Calculated properties

Within r2SCAN ΔSCF, the Mg_Hf–W_Hf pair in monoclinic HfO2 (charge 0, atom: W with 7 O at 1.82 to 2.22 Å, part of the defect) (remark: such values missed their lab check, which had only other elements) is found to have a ΔEB(W 4f) relative to W_Hf (q = +2) of -0.56 eV, an initial-state term of ΔEB(W 4f) (reference: W on the Hf site, defect charge +2) of -0.60 eV and a final-state component of the W 4f CLS (vs. W_Hf with q = +2) of 0.04 eV.
Rh substituted at the Zr position in non-crystalline Zr41Si11N48 (mean of the per-site values) was studied in RPBE on r2SCAN geometries (remark: not checked against measurements; a learned potential made the glass; some hops don't start from their lowest state; only 2 sites gave a value; sites were chosen for an easy hop of the host's atom), where its dopant–vacancy pair binding energy, adjacent Zr vacancy, positive if attractive equals -0.97 eV and its difference in vacancy-mediated diffusion activation energy from Zr self-diffusion, taken as barrier difference less vacancy binding energy equals 0.01 eV.
Within r2SCAN+rVV10, Hf(NMe2)4 adsorbed on hydroxylated tetragonal SrTiO3(001), SrO-ended, with 3.3 OH that bridge two Sr and 3.3 lattice OH per nm² (molecularly adsorbed at 0.83 per nm²) (remark: the real surface's reconstruction is left out; the surface is metastable, as it has a lower form; a bond of the surface opens) is found to have a net Bader charge of the adsorbate of -0.14 e and a vacuum energy level shift on adsorption of 0.88 eV.
The band of the N-C stretch of CH2 bonded to C and N (mixed with the N-C stretch of CH3 bonded to N; the higher in wavenumber of 2 such; 2 modes per cell) at the reacting site after the step O-H* + Hf(NEtMe)4 → O-Hf(NEtMe)3* + HNEtMe on OH/H-terminated Si(100)-(2×1) (one of each per dimer, all OH on the same side of the dimer row) (A_cell = 1.2 nm²) was studied in rev-vdW-DF2 (remark: the product may have lower forms), where its ⟨d⟩ of the stretching bonds equals 1.469 angstrom.
thermal ALD of TiSi2 on Si-terminated C49-TiSi2(021) (axes a < c < b) from Ti(N(CH3)2)2Cl2, then SiHCl3, then H2 (doses: 10 Pa for 2 s then 100 Pa for 10 s then 100 Pa for 10 s, with 5 s purges) was studied in a mean-field microkinetic model on RPBE//rev-vdW-DF2 (worse than guessing on published processes) (remark: this model missed its lab check; growth from the precursor alone may be false; the model has no sink for the precursor's carbon, so any that stays limits growth; some by-products' volatility is assumed; no growth of TiSi2; that may be false, as this functional puts deposition too far uphill), where its net growth per cycle of silicon at a deposition temperature of 400 °C equals 0.00 atoms/nm² and its net growth per cycle of titanium at a deposition temperature of 400 °C equals 0.00 atoms/nm².
Ni impurity at the coincidence-matched Mo(110)/bilayer-graphene heterointerface (one solute per 1.12 nm² of interface, 16:22 surface-cell match, rotation angle 6.2°, graphene under -0.1% and -2.6% in-plane strain) was studied in rev-vdW-DF2 (remark: the same calculation in r2SCAN missed its lab check; an idealized interface, with no sites tried inside the graphene), where its Rice-Wang embrittlement energy per solute atom, signed negative for embrittlers and positive for cohesion enhancers, solute ending up on the Mo fracture surface equals 0.08 eV.
the gas-phase oxidative addition Ru(cod)(CO)2 + SiH2Cl2 → Ru(SiH2Cl)(cod)Cl(CO)2 (cod: 1,5-cyclooctadiene) was studied in ωB97X-D3(BJ), where its atomic charge of Ru in the first reactant from Hirshfeld population analysis equals 0.24 e, its R_Si–Cl (reacting bond in reactant 2) equals 2.04 angstrom, its BO_Mayer(Si–Cl) of the reacting bond in reactant 2 equals 1.18 and its Hirshfeld charge on Si in the second reactant equals 0.35 e.
Within DFT-HSE06, the chlorine adatom defect on an unsupported 2H-WS2 monolayer with 4% in-plane biaxial tensile strain (remark: such values missed their lab check) is found to have an acceptor ionization energy (0/1−) of 1.09 eV, a (0/1−) CTL below the CBM of 0.29 eV and an ε(0/-1) vs. vacuum of -4.79 eV.
A Ga atom (bonded to 4 O; 2.94 Å from the defect) at interstitial H (charge -1; as H on metal; nearest metals Ga at 1.6 Å, Ga at 2.5 Å, Zn at 2.6 Å, Ga at 2.9 Å and Ga at 3.1 Å) in a-Ga-Zn-O (cation ratio Ga:Zn = 2:1) was studied in LAK on r2SCAN geometries (remark: such values missed their lab check; a learned potential made the glass; usually not the lowest form at this charge; the sign means little, as η is near 1), where its gallium-71 quadrupolar coupling C_Q equals 13.5 MHz.
Within BEEF-vdW on rev-vdW-DF2 geometries, an ordered monolayer of the phosphonic acid C8H19O3P (R-PO(OH)2 → RPO3* + H2, R = octyl) on bare RuAl(110) (remark: not checked against measurements; r2SCAN+rVV10's magnetism here may be an artefact; a small difference, which magnifies errors; at one density or more, the molecules pull a cation off the surface, and may etch it) is found to have a reaction energy ΔEr per molecule inserted into the monolayer (from 3.19 to 3.99 molecules/nm², negative if downhill) of 1.2 eV.
Within PBEsol + Landauer transport, carbon at a Σ3 (110) twist grain boundary in body-centered cubic tungsten (interstitial solute, N/A = 2.35 nm⁻²) (remark: the same calculation in r2SCAN missed its lab check on pure metals' clean boundaries; the functionals differ widely on the added resistance; may not be converged) is found to have a change in specific resistance relative to the clean grain boundary of -0.060 fΩ m², an areal resistance of 1.29 fΩ m², a mean electron reflectivity of 53.4 % and an area-normalized Landauer conductance of 0.4131 ×10¹⁵ S/m².
Within HSE06 on r2SCAN+rVV10 geometries, layered hexagonal (held flat) ZnO with La on 4.17% of the cation sites and compensating vacancies on 2.08% of the cation sites (stress-free, one quasi-random Zn45La2O48 cell) (remark: not checked against measurements) is found to have a ΔE_VBM with respect to the wurtzite phase (aligned at anion sites) of 0.03 eV and a ΔEc relative to wurtzite (anion-aligned) of 0.03 eV.
The point defect Al_La in cubic La2O3 (Ia-3) (substitutional on Wyckoff letter d (multiplicity 24), surrounded by 6 oxygen atoms averaging 2.45 Å away) was studied in DFT-HSE06 (remark: the carriers may be the host's own; r2SCAN misplaces the host's 4f levels; a charge may not be stable; the host's gap may be too narrow), where its (2+/0) CTL above the VBM equals 1.29 eV and its (2+/0) CTL below the CBM equals 3.65 eV.
The point defect Zn_i in trigonal W2C (P-31m) was studied in DFT-r2SCAN, where its Bader charge on Zn equals -0.09 e, its Zn site moment, m(Zn) equals 0 μB, its trace of the relaxation volume tensor equals 11.6 Å^3, its shortest Zn-C interatomic distance equals 2.27 angstrom and its shortest Zn-W interatomic distance equals 2.44 angstrom.
gaseous SbO(OH)2 (name: dihydroxooxoantimony) was studied in binary-encounter-Bethe (BEB) theory on G0W0 levels//ωB97X-D3(BJ) (remark: not checked against measurements), where its electron-impact total ionization cross section (TICS) at 12 eV equals 0.116 Å², its electron-impact total ionization cross section (TICS) at 15 eV equals 1.00 Å², its electron-impact total ionization cross section (TICS) at 20 eV equals 2.94 Å², its electron-impact total ionization cross section (TICS) at 30 eV equals 5.85 Å², its electron-impact total ionization cross section (TICS) at 50 eV equals 8.53 Å² and its electron-impact total ionization cross section (TICS) at 70 eV equals 9.32 Å².
the reaction Rh(C2H4)2(acac)* → Rh(C2H4)2* + acac* on Rh(111) precovered with 23.5 B per nm² (1.57 nm² cell, acac: acetylacetonate) was studied in RPBE//rev-vdW-DF2 (remark: the layer has a lower arrangement that the search missed; the surface itself rearranges; the search may have missed a lower arrangement of the layer; DFT didn't follow the whole path), where its TS energy vs. gas-phase reactant equals 0.29 eV and its TS energy shift, covered minus clean surface, gas-referenced equals -0.56 eV.
Within RPBE, Zr at the Cu(111)/Ta-terminated rock-salt TaN(111) coincidence interface (areal solute density 1/0.72 nm⁻², commensurate 13:9 surface cells, θ = 13.9°, ε(TaN) = -2.3%, -2.3%) (remark: the same calculation in r2SCAN missed its lab check; an idealized interface, with no sites tried inside the TaN; the partner has distorted; the conductor would break within itself first) is found to have a Rice-Wang embrittlement energy per solute atom, signed negative for embrittlers and positive for cohesion enhancers, solute ending up on the Cu fracture surface of 0.47 eV.
Within r2SCAN on r2SCAN+rVV10 geometries, a surface O atom (bonded to H and Zn; accepting an H bond from N; 0.7 Å above the adsorbate-free surface's top heavy atom) beside the adsorbed product of the step OH* + N2H4 → NHNH2* + H2O on hydroxylated wz-ZnO(0001) (5.6 μ-OH nm⁻²) (surface concentration Γ = 0.92 nm⁻²) (remark: the slab has an unscreened polarization field; the product may have lower forms) is found to have a ground-state partial charge on O from Bader analysis of -1.27 e and a q_Bader(O) with the core hole (hole charge included) of -0.78 e.
Within LAK on r2SCAN geometries, InAlP2 (P-4m2) with O on 1.56% of the P sites (3.4×10²⁰ cm⁻³) (ordered alloy, periodic array of neutral dopants, at the undoped r2SCAN lattice, no spin-orbit coupling) (remark: not checked against measurements) is found to have a calculated average minority-spin in-gap impurity band energy relative to the VBM of 1.37 eV, a calculated low-energy edge of the spin-minority impurity band (IB) in the forbidden gap, measured from the VB top of 1.18 eV, a calculated in-gap impurity band (IB) upper edge for minority spin (VBM = 0) of 1.44 eV, a minority-spin (↓) in-gap IB filling of 0.0 %, a proportion of the impurity-induced minority-spin gap states residing on oxygen of 11 % and a contribution from the neighbours of O to the impurity band in the band gap (minority spin) of 45 %.
interstitial O in amorphous In-Ga-Zn oxide (In:Ga:Zn = 10:1:1) (at a site where it rests at charge 0 as a peroxide ion, with O bonded to In at 2.17 Å, In at 2.21 Å, and O bonded to In at 2.16 Å, In at 2.24 Å, Fermi level at the conduction band minimum, against ½O2) was studied in DFT-HSE06 (remark: a learned potential made the glass; not checked against measurements, and a related check on crystals missed; one site in one model; includes a lasting rearrangement of the glass), where its formation energy in charge state 0 equals 0.51 eV.
a 1T-PtSe2-monolayer-supported Sn5 cluster (without surface reaction) was studied in DFT-PBEsol (remark: the same calculation in r2SCAN+rVV10 missed its lab check), where its heaped or upright minus flat-lying energy difference equals -0.37 eV.
the reaction Al(iPr-amd)I* → Al(iPr-amd)* + I* on Al-terminated NiAl(100) (iPr-amd: N,N'-diisopropylacetamidinate) was studied in harmonic transition-state theory on RPBE//rev-vdW-DF2 (remark: the barrier may be far too high, as the top wasn't joined to the reactant; no saddle, as the path falls straight to the products), where its base-10 logarithm of the forward reaction rate constant in s⁻¹ at 200 °C equals 8.6, its base-10 logarithm of the forward reaction rate constant in s⁻¹ at 300 °C equals 9.3, its base-10 logarithm of the forward reaction rate constant in s⁻¹ at 400 °C equals 9.8 and its log10 kb (s⁻¹ per site, unit coverages) at 300 °C equals 7.6.
Within DFT-r2SCAN, an O atom (bonded to 3 In and 1 Zn; 3.62 Å from the defect) at an O vacancy (charge 0; the missing O was bonded to 3 In; nearest metals In at 1.9 Å, In at 2.0 Å, In at 2.5 Å, Zn at 3.0 Å and Zn at 3.1 Å) in a-In-Zn-O (cation ratio In:Zn = 2:1) (remark: such values missed their lab check; a learned potential made the glass) is found to have a nuclear quadrupole coupling constant C_Q of ¹⁷O of 3.76 MHz and an EFG tensor asymmetry of 0.70.
heavily vanadium-doped germanium (Fd-3m, 3.12% of sites substituted, 1.4×10²¹ cm⁻³) (regularly spaced neutral dopants, constrained to the pristine r2SCAN cell, no SO coupling, CBM assigned to the L point) was studied in HSE06 on r2SCAN geometries (remark: not checked against measurements), where its Fermi energy below the valence band edge for jellium doping of the pure host to the same hole density equals 0.492 eV.
Within transition-state theory on HSE06-D3(BJ)//r2SCAN+rVV10, the reaction H(g) + Cl* → HCl(g) (abstraction by a radical) at a surface Sn atom next to Ge on chlorine-passivated germanium (001) surface with 2×1 periodicity (lateral cell area of 2.56 nm²) (remark: r2SCAN+rVV10 missed its lab check on barriers) is found to have a log10(rate/s⁻¹) per free site from the gas at 1 Torr, 300 °C of 5.5.
An O atom (bonded to 3 In; 2.89 Å from the defect) at interstitial H (charge -1; as a hydroxyl; nearest metals In at 2.6 Å, In at 2.7 Å, In at 2.7 Å, In at 2.9 Å and In at 3.5 Å) in amorphous In2O3 was studied in HSE06 on r2SCAN geometries (remark: such values missed their lab check; a learned potential made the glass; it may ionize in a larger cell; metals trap two of the electrons, and in HSE06 such forms are almost never as stable as charge +1; includes a lasting rearrangement of the glass), where its nuclear quadrupole coupling constant C_Q of ¹⁷O equals 5.80 MHz.
Within DFT-r2SCAN, an O atom (bonded to 2 In and 2 Ga; to 3 In and 2 Ga without the defect; 3.24 Å from the defect) at an O vacancy holding two H (charge 0; as two H on metals; the missing O was bonded to 2 In and 2 Ga; nearest metals Ga at 2.0 Å, Ga at 2.0 Å, In at 2.6 Å, In at 2.6 Å and Ga at 3.5 Å) in a-In-Ga-O (cation ratio In:Ga = 2:1) (remark: such values missed their lab check; a learned potential made the glass; the sign means little, as η is near 1) is found to have a nuclear quadrupole coupling constant C_Q of ¹⁷O of 2.60 MHz and an EFG tensor asymmetry of 0.90.
the gas-phase abstraction NiCl2 + GeH3 → NiCl + GeH3Cl was studied in ωB97X-D3(BJ), where its length of the reacting Ni–Cl bond in the first reactant equals 2.07 angstrom, its Mayer's bond order for the reacting nickel-chlorine bond in the first-listed reactant equals 1.15 and its atomic charge of Ni in the first reactant from Hirshfeld population analysis equals 0.41 e.
the gas-phase ligand exchange SnCl2 + SiH3N(CH3)2 → Sn(N(CH3)2)Cl + SiH3Cl was studied in collision-limit rate theory on PW6B95-D3(BJ)//ωB97X-D3(BJ) (remark: not checked against measurements; no saddle was found, and the real rate may be far lower), where its upper bound on log10(k∞/cm³ molecule⁻¹ s⁻¹) at 100 °C equals -15.0, its upper bound on log10(k∞/cm³ molecule⁻¹ s⁻¹) at 200 °C equals -14.0, its upper bound on log10(k∞/cm³ molecule⁻¹ s⁻¹) at 300 °C equals -13.3 and its upper bound on log10(k∞/cm³ molecule⁻¹ s⁻¹) at 400 °C equals -12.8.
Within rev-vdW-DF2, an ordered monolayer of the thiol C8H18S (R-SH → RS* + ½ H2, R = octyl) on Cu(110) (clean surface) (remark: not checked against measurements; without the metal adatoms that real thiolates bind; a thicker slab binds a little more weakly; a small difference, which magnifies errors) is found to have a reaction energy ΔEr per molecule inserted into the monolayer (from 3.72 to 4.46 molecules/nm², negative if downhill) of -2.2 eV and a reaction energy ΔEr per molecule inserted into the monolayer (from 4.46 to 5.58 molecules/nm², negative if downhill) of -2.1 eV.
An F atom (bonded to Ta; F-Ta 1.84 Å) of intact adsorbed TaF5 on α-cristobalite SiO2(101) slab with single (Q3) silanols at a coverage of 4.9 nm⁻² (surface concentration Γ = 0.61 nm⁻²) was studied in r2SCAN ΔSCF on r2SCAN+rVV10 geometries (remark: not checked against measurements), where its F 1s core-level shift vs. the mean of the 5 F atoms bonded to Ta in gas-phase TaF5 equals -0.79 eV, its F 1s initial-state CLS relative to the F bonded to Ta in the free TaF5 molecule, mean of 5 such atoms equals -0.08 eV and its screening-induced part of the F 1s core-level shift relative to the average of 5 F atoms bonded to Ta in free TaF5 molecules equals -0.71 eV.
The reaction Si-H + H2 → Si-H + H2 of one molecule with one Si-H bond in amorphous Si52N56H16 (a model of Si-rich SiN:H at 13 at.% H concentration) (for one typical 1.46 Å Si–H bond, with the attacked Si bonded to 1 H, 2 N and 1 Si, and the leaving H to 1 Si) was studied in rev-vdW-DF2 on r2SCAN+rVV10 geometries (remark: the same calculation in r2SCAN+rVV10 missed its lab check on reaction energies; the glass is a bond-switching model; an exchange, so it measures only a rearrangement of the glass), where its reaction energy ΔE (from the isolated molecule and bare glass, byproduct released as gas, negative if favorable) equals 0.00 eV.